the (101)[010] symmetric tilt grain boundary in C11b MoSi2, pulled along its normal at 0 K with the lateral lattice held, 30-site bicrystal 3.2 Å across at its narrowest with boundaries 15 Å apart, 450 eV cutoff, strain counted from the clean bicrystal's length by r²SCAN (remark: not fully relaxed) -> radius of the largest void, to the nearest nucleus (at 18% strain) 2.5 Å, largest lateral slip between neighbouring atoms (at 18% strain) 0.7 Å